Relaxed structures from a DFT study of the reaction C7H18NO3Si* + H* → C7H19NO3Si at a full inhibitor layer of (3-aminopropyl)triethoxysilane (bound by APTES + H* → SiC7H18NO2* + C2H6O; 0.9 per nm²) on amorphous Al2O3 with 7.2 OH per nm²

They can include metastable forms and reference structures, such as a clean host or a free molecule. Learned potentials proposed many of the starting structures, and made any amorphous part.

A slab (Al36C7H31NO63Si), relaxed in r2SCAN+rVV10 with the first 52 atoms held:
139
Lattice="10.3634 0 0 -0.0736 10.699 0 0 0 30" pbc="T T F"
H 0.559 4.656 6
H 9.607 0.713 6.199
H 5.632 10.403 6.731
O 0.467 5.129 6.829
O 9.748 10.666 6.761
H 9.216 6.821 7.071
O 5.081 10.394 7.52
H 5.85 3.325 7.611
H 1.074 0.032 7.696
O 8.667 6.339 7.703
O 9.895 2.857 7.856
O 7.309 9.059 7.923
O 7.394 1.112 8.008
O 5.21 2.731 8.013
O 2.407 3.369 8.13
Al 9.449 4.684 8.081
Al 1.776 5.05 8.104
O 2.843 6.349 8.106
Al 8.641 10.293 8.097
O 1.708 0.529 8.281
Al 1.059 2.227 8.485
Al 5.694 1.061 8.626
O 7.882 4.029 8.639
O 9.609 8.793 8.656
Al 8.473 2.212 8.85
Al 5.698 9.097 8.78
Al 8.071 7.672 8.858
O 3.776 9.044 9.201
Al 3.864 3.176 9.336
O 0.419 4.942 9.326
O 9.387 0.712 9.424
Al 3.141 7.388 9.432
O 4.031 1.361 9.509
O 6.329 7.542 9.528
Al 2.936 10.63 9.5
O 5.972 10.427 9.972
Al 6.879 4.149 10.114
O 0.801 2.328 10.245
O 5.134 4.168 10.174
Al 10.305 8.272 10.16
O 1.593 7.613 10.329
O 9.011 7.104 10.36
O 7.605 2.534 10.503
O 2.728 4.054 10.619
Al 0.226 0.58 10.739
O 4.096 6.629 10.674
Al 0.954 4.024 10.781
O 1.936 10.629 10.955
O 7.274 5.504 11.122
Al 5.875 6.843 11.183
O 9.971 9.604 11.252
Al 4.009 4.947 11.604
Al 5.903 10.119 11.639
Al 8.884 5.94 11.72
O 10.041 4.544 11.951
Al 8.036 1.82 12.083
Al 1.996 7.268 12.081
O 9.756 1.318 12.224
O 6.374 8.442 12.199
O 4.396 10.543 12.477
O 6.891 0.571 12.572
O 2.475 5.645 12.564
O 5.243 5.958 12.611
O 4.525 3.542 12.75
O 0.276 7.433 12.665
Al 2.562 10.391 12.688
Al 10.094 9.131 12.897
O 2.756 8.532 13.054
O 7.691 3.125 13.202
O 2.319 1.426 13.347
O 8.6 5.95 13.534
O 0.895 10.216 13.53
Al 0.418 1.196 13.724
Al 6.036 3.352 13.739
Al 3.506 2.594 13.844
Al 9.588 4.37 13.818
Al 7.067 8.467 13.88
Al 5.348 0.226 14.016
O 8.814 8.648 13.965
Al 2.259 5.353 14.309
Al 5.148 6.123 14.311
O 0.26 2.911 14.357
Al 9.962 7.018 14.428
O 5.109 1.911 14.511
O 0.535 5.482 14.527
H 1.187 3.261 14.661
O 2.631 3.74 14.805
O 3.511 6.558 14.849
O 6.609 9.974 14.762
O 6.023 4.685 14.897
O 6.472 7.147 14.862
Al 2.876 8.325 14.925
O 3.875 9.983 14.888
O 9.454 0.88 14.967
O 1.028 8.01 15.165
O 8.644 4.146 15.404
Al 7.587 5.648 15.392
Al 8.038 10.636 15.612
Al 9.158 2.498 15.842
H 3.946 10.238 15.834
O 8.948 6.823 15.952
H 0.945 8.039 16.127
H 6.655 1.873 16.248
O 7.563 1.56 16.3
H 8.675 7.689 16.326
O 3.005 8.393 16.713
O 8.42 9.442 16.819
H 4.933 5.921 17.138
O 10.05 2.453 17.322
N 6.98 5.446 17.335
H 6.947 4.432 17.411
H 0.273 3.184 17.516
H 6.141 8.075 17.482
H 1.009 10.125 17.484
O 4.369 10.417 17.525
H 4.87 1.7 17.637
H 8.98 9.7 17.554
H 7.76 5.734 17.923
C 5.716 6.007 17.896
Si 3.524 9.072 18.049
C 4.758 0.856 18.327
C 5.88 7.451 18.343
H 1.735 0.771 18.408
H 6.842 0.33 18.494
C 1.287 10.445 18.498
H 5.406 5.401 18.753
H 3.913 1.087 18.986
H 6.74 7.504 19.021
O 2.311 9.592 19.023
H 9.776 0.434 19.055
C 6.021 0.648 19.137
C 4.613 7.964 19.069
H 4.009 7.118 19.418
C 0.085 10.418 19.413
H 10.018 9.414 19.467
H 6.311 1.579 19.629
H 5.796 10.593 19.911
H 4.892 8.504 19.977
H 0.446 0.008 20.425

A slab (Al36H12O60), relaxed in r2SCAN+rVV10 with the first 52 atoms held:
108
Lattice="10.3634 0 0 -0.0736 10.699 0 0 0 30" pbc="T T F"
H 0.559 4.656 6
H 9.607 0.713 6.199
H 5.632 10.403 6.731
O 0.467 5.129 6.829
O 9.748 10.666 6.761
H 9.216 6.821 7.071
O 5.081 10.394 7.52
H 5.85 3.325 7.611
H 1.074 0.032 7.696
O 8.667 6.339 7.703
O 9.895 2.857 7.856
O 7.309 9.059 7.923
O 7.394 1.112 8.008
O 5.21 2.731 8.013
O 2.407 3.369 8.13
Al 9.449 4.684 8.081
Al 1.776 5.05 8.104
O 2.843 6.349 8.106
Al 8.641 10.293 8.097
O 1.708 0.529 8.281
Al 1.059 2.227 8.485
Al 5.694 1.061 8.626
O 7.882 4.029 8.639
O 9.609 8.793 8.656
Al 8.473 2.212 8.85
Al 5.698 9.097 8.78
Al 8.071 7.672 8.858
O 3.776 9.044 9.201
Al 3.864 3.176 9.336
O 0.419 4.942 9.326
O 9.387 0.712 9.424
Al 3.141 7.388 9.432
O 4.031 1.361 9.509
O 6.329 7.542 9.528
Al 2.936 10.63 9.5
O 5.972 10.427 9.972
Al 6.879 4.149 10.114
O 0.801 2.328 10.245
O 5.134 4.168 10.174
Al 10.305 8.272 10.16
O 1.593 7.613 10.329
O 9.011 7.104 10.36
O 7.605 2.534 10.503
O 2.728 4.054 10.619
Al 0.226 0.58 10.739
O 4.096 6.629 10.674
Al 0.954 4.024 10.781
O 1.936 10.629 10.955
O 7.274 5.504 11.122
Al 5.875 6.843 11.183
O 9.971 9.604 11.252
Al 4.009 4.947 11.604
Al 8.882 5.931 11.7
Al 5.953 10.145 11.685
O 10.088 4.578 11.974
Al 1.964 7.243 12.046
Al 8.082 1.769 12.061
O 9.845 1.384 12.209
O 6.338 8.407 12.188
O 7.323 0.274 12.401
O 2.482 5.653 12.592
O 5.221 5.955 12.618
O 4.461 10.571 12.624
O 0.287 7.471 12.716
Al 2.577 10.419 12.662
O 4.51 3.542 12.799
O 2.761 8.544 12.901
Al 10.063 9.17 12.893
O 7.559 2.98 13.201
O 2.314 1.426 13.339
O 8.658 5.955 13.51
O 0.897 10.211 13.558
Al 0.434 1.223 13.717
Al 5.986 3.251 13.834
Al 9.774 4.435 13.838
Al 7.055 8.554 13.838
Al 3.487 2.584 13.866
O 8.824 8.664 14.013
Al 2.313 5.374 14.34
Al 5.159 6.149 14.316
Al 5.012 0.055 14.384
O 0.347 2.95 14.354
Al 9.993 7.107 14.506
O 4.995 1.838 14.577
O 0.607 5.596 14.591
H 1.277 3.267 14.706
Al 2.848 8.354 14.68
O 2.66 3.767 14.839
O 6.52 7.156 14.773
O 6.536 10.016 14.762
O 9.419 0.942 14.909
O 6.061 4.71 14.91
O 3.508 6.65 14.886
Al 7.661 5.645 15.06
O 3.69 9.778 15.113
O 8.688 4.164 15.296
O 1.11 8.112 15.298
Al 7.999 10.696 15.567
H 0.79 8.935 15.695
Al 9.16 2.53 15.827
O 8.867 6.761 15.945
O 7.576 1.607 16.275
H 8.563 7.599 16.35
O 8.472 9.481 16.725
H 6.916 1.835 16.929
O 10.084 2.486 17.271
H 0.204 3.252 17.577
H 8.839 9.765 17.563

A molecule (C7H19NO3Si), relaxed in r2SCAN+rVV10:
31
C7H19NO3Si
O -0.473 0.339 -1.513
H -0.627 -0.586 -1.827
N -0.803 -2.396 -1.76
C -1.67 -2.841 -0.655
C -1.154 -2.384 0.705
C -1.282 -0.881 0.998
Si -0.155 0.286 0.084
O -0.263 1.816 0.65
C -1.245 2.759 0.232
C -0.794 4.147 0.626
O 1.355 -0.246 0.424
C 2.522 0.423 -0.049
C 3.736 -0.419 0.268
H 0.13 -2.774 -1.632
H -1.144 -2.762 -2.641
H -2.665 -2.422 -0.829
H -1.777 -3.933 -0.64
H -1.712 -2.947 1.459
H -0.108 -2.694 0.811
H -1.083 -0.716 2.062
H -2.321 -0.566 0.839
H -2.204 2.522 0.711
H -1.386 2.69 -0.851
H 0.15 4.392 0.139
H -0.65 4.209 1.706
H -1.54 4.887 0.331
H 2.44 0.59 -1.13
H 2.595 1.404 0.433
H 4.645 0.077 -0.076
H 3.667 -1.392 -0.221
H 3.815 -0.582 1.344
